- monoclinic HfO$_{2}$, N interstitial, charge +1, C1 symmetry, atom: the defect's N, with 2 O and 2 Hf as neighbours: r2SCAN meta-GGA on-site force constant (stiffest axis, with all other atoms held) 25.8 eV/Å², on-site force constant (middle axis, with all other atoms held) 17.2 eV/Å², on-site force constant (softest axis, with all other atoms held) 12.7 eV/Å²
- 4H-SiC (P63mc), Be on Si's site next to interstitial O, 4H polytype, charge -2, Cs symmetry, atom: the defect's O, with 1 C, 1 Be and 1 Si as neighbours: r2SCAN meta-GGA on-site force constant (stiffest axis, with all other atoms held) 47.3 eV/Å², on-site force constant (middle axis, with all other atoms held) 18.1 eV/Å², on-site force constant (softest axis, with all other atoms held) 4.33 eV/Å²
- Si, defect pair of a H interstitial and a C interstitial, charge +1, Cs symmetry, atom: the defect's H, with 1 C as neighbours: r2SCAN meta-GGA on-site force constant (stiffest axis, with all other atoms held) 30.1 eV/Å², on-site force constant (middle axis, with all other atoms held) 4.08 eV/Å², on-site force constant (softest axis, with all other atoms held) 3.37 eV/Å², harmonic zero-point energy with H less that with D 86 meV